Calculated properties

CsLa3Ni8Ge8 [No. 13]; r²SCAN; area-weighted mean surface energy from the Wulff construction: 0.64 J m⁻²; proportion of the equilibrium particle surface occupied by the dominant facet type: 62 %; flatness of the equilibrium crystal habit: 3.42; elongation ratio of the Wulff shape: 1.02; Wadell sphericity of the Wulff polyhedron: 0.72; formation energy at a particle size of 5 nm: -0.439 eV per atom
Ta4N5 [No. 87]; r²SCAN; area-weighted mean surface energy from the Wulff construction: 1.60 J m⁻²; proportion of the equilibrium particle surface occupied by the dominant facet type: 60 %; flatness of the equilibrium crystal habit: 1.02; elongation ratio of the Wulff shape: 1; Wadell sphericity of the Wulff polyhedron: 0.83; formation energy at a particle size of 5 nm: -1.108 eV per atom
CaF2-type CoSi2; r²SCAN; area-weighted mean surface energy from the Wulff construction: 1.77 J m⁻²; proportion of the equilibrium particle surface occupied by the dominant facet type: 62 %; flatness of the equilibrium crystal habit: 1; elongation ratio of the Wulff shape: 1; Wadell sphericity of the Wulff polyhedron: 0.91; formation energy at a particle size of 5 nm: -0.219 eV per atom
Pt3AuBi5Te3 [No. 156]; r2SCAN+D4; area-weighted mean surface energy from the Wulff construction: 0.61 J m⁻²; proportion of the equilibrium particle surface occupied by the dominant facet type: 27 %; flatness of the equilibrium crystal habit: 1.75; elongation ratio of the Wulff shape: 1; Wadell sphericity of the Wulff polyhedron: 0.91; formation energy at a particle size of 5 nm: -0.136 eV per atom
Ba2WO5 [No. 62]; r²SCAN; area-weighted mean surface energy from the Wulff construction: 0.58 J m⁻²; proportion of the equilibrium particle surface occupied by the dominant facet type: 42 %; flatness of the equilibrium crystal habit: 1.06; elongation ratio of the Wulff shape: 1.55; Wadell sphericity of the Wulff polyhedron: 0.87; formation energy at a particle size of 5 nm: -2.874 eV per atom
Hf5Te4 [No. 87]; r²SCAN; area-weighted mean surface energy from the Wulff construction: 0.67 J m⁻²; proportion of the equilibrium particle surface occupied by the dominant facet type: 70 %; flatness of the equilibrium crystal habit: 1; elongation ratio of the Wulff shape: 1.88; Wadell sphericity of the Wulff polyhedron: 0.84; formation energy at a particle size of 5 nm: -0.575 eV per atom
CsHf16C12Sb8 [P-3m1]; r2SCAN+rVV10; area-weighted mean surface energy from the Wulff construction: 0.54 J m⁻²; proportion of the equilibrium particle surface occupied by the dominant facet type: 73 %; flatness of the equilibrium crystal habit: 5.91; elongation ratio of the Wulff shape: 1; Wadell sphericity of the Wulff polyhedron: 0.56; formation energy at a particle size of 5 nm: -0.788 eV per atom
CsBaAu2Sb2 [P-3m1]; r2SCAN+rVV10; area-weighted mean surface energy from the Wulff construction: 0.58 J m⁻²; flatness of the equilibrium crystal habit: 1.36; elongation ratio of the Wulff shape: 1; Wadell sphericity of the Wulff polyhedron: 0.95; formation energy at a particle size of 5 nm: -0.606 eV per atom
MgVRh2 [No. 225]; r²SCAN; area-weighted mean surface energy from the Wulff construction: 1.65 J m⁻²; flatness of the equilibrium crystal habit: 1; elongation ratio of the Wulff shape: 1; formation energy at a particle size of 5 nm: -0.272 eV per atom
Sc9Hg4B16 [P-6m2]; r²SCAN; area-weighted mean surface energy from the Wulff construction: 0.80 J m⁻²; proportion of the equilibrium particle surface occupied by the dominant facet type: 74 %; flatness of the equilibrium crystal habit: 5.8; elongation ratio of the Wulff shape: 1; Wadell sphericity of the Wulff polyhedron: 0.58; formation energy at a particle size of 5 nm: -0.640 eV per atom
Ti2WSi6 [P6222]; r²SCAN; area-weighted mean surface energy from the Wulff construction: 1.96 J m⁻²; proportion of the equilibrium particle surface occupied by the dominant facet type: 57 %; flatness of the equilibrium crystal habit: 1; elongation ratio of the Wulff shape: 1.09; Wadell sphericity of the Wulff polyhedron: 0.96; formation energy at a particle size of 5 nm: -0.262 eV per atom
Mn2Fe2Rh5Hg3 [No. 119]; r²SCAN; area-weighted mean surface energy from the Wulff construction: 0.75 J m⁻²; proportion of the equilibrium particle surface occupied by the dominant facet type: 67 %; flatness of the equilibrium crystal habit: 3.92; elongation ratio of the Wulff shape: 1; Wadell sphericity of the Wulff polyhedron: 0.68; formation energy at a particle size of 5 nm: -0.082 eV per atom
HfSiSe [No. 129]; r2SCAN+rVV10; area-weighted mean surface energy from the Wulff construction: 0.78 J m⁻²; proportion of the equilibrium particle surface occupied by the dominant facet type: 67 %; flatness of the equilibrium crystal habit: 4.21; elongation ratio of the Wulff shape: 1; Wadell sphericity of the Wulff polyhedron: 0.67; formation energy at a particle size of 5 nm: -0.974 eV per atom
BaRe2P2 [I4/mmm], face: (0 0 1); r²SCAN; area-weighted mean surface energy from the Wulff construction: 1.05 J m⁻²; proportion of the equilibrium particle surface occupied by the dominant facet type: 36 %; flatness of the equilibrium crystal habit: 1.6; elongation ratio of the Wulff shape: 1; Wadell sphericity of the Wulff polyhedron: 0.90; formation energy at a particle size of 5 nm: -0.452 eV per atom
Na3V(SO4)3 [No. 161]; r²SCAN; area-weighted mean surface energy from the Wulff construction: 0.37 J m⁻²; flatness of the equilibrium crystal habit: 1
Sc3Hg2N2 [R-3m]; r2SCAN+rVV10; area-weighted mean surface energy from the Wulff construction: 1.27 J m⁻²; proportion of the equilibrium particle surface occupied by the dominant facet type: 37 %; flatness of the equilibrium crystal habit: 1.1; elongation ratio of the Wulff shape: 1; formation energy at a particle size of 5 nm: -1.265 eV per atom